First-principles data

| Formula | Symmetry | Case | Method | Remark | Result |
|---|---|---|---|---|---|
| CdZn4S3Te2 | R3m | (11-20) surface, 8.3 Å film | DFT (PBE) | - | calculated energy gap 1.69 eV |
| O₅TiW | Pmn2₁ | (100) face, 9.5 Å thick film | HSEsol | - | electron affinity χ 5.26 eV |
| NbS₄W | Cm | two-dimensional (2D) nanosheet, 2-layer stack | DFT (LDA) | - | D(E) averaged from about 0.2 eV below to about 0.2 eV above EF 0.472 states/eV per atom |
| Mn₂SnW | Fm3̄m | - | DFT (r2SCAN) | - | Fermi velocity averaged over the Fermi surface 2.953 10⁵ m/s |
| Sc3RuC4 | Immm | (100) surface, 6.6 Å film | DFT (PBEsol) | - | electron work function 3.50 eV |
| Cu2CdSnO4 | P312 | neutral Cu vacancy, 24-atom cell, from the pure elements | MACE-MPA-0 (machine-learned potential) | - | ΔEf 0.88 eV |
| HfZrTiN3 | Imm2 | (010) surface, 6.7 Å film | DFT (LDA) | - | calculated energy gap 0.00 eV |
| Al₅GaTi₆ | C2/m | (001) face, 5.9 Å thick film | DFT (PBEsol) | - | electron work function 4.15 eV |
| MgNiO2 | P4/mmm | - | DFT (LDA) | - | calculated energy gap 0.00 eV |
| Co₄NbTi | F4̄3m | substitutional ruthenium impurity at the cobalt site, on 1 of 16 sublattice sites | AM05 | doubtful | total spin moment ms of the cell 5.285 Bohr magnetons |
| BaSrZrRuO6 | F-43m | - | DFT (PBEsol) | - | D(E) averaged from about 0.4 eV below to about 0.4 eV above EF 0.296 states/eV per atom; spin polarization around the Fermi energy -54.27 %; largest single-site spin moment (m_max) 1.379 Bohr magnetons; enthalpy of mixing ΔH_mix from the I4/m end members Sr₂ZrRuO₆ and Ba₂ZrRuO₆ 8.742 meV per atom |
| Pb₃S₂Se₃Sn₂ | R3̄m | (112̄0) face, 8.6 Å thick film | DFT (PBEsol) | - | VBM depth below vacuum 4.65 eV |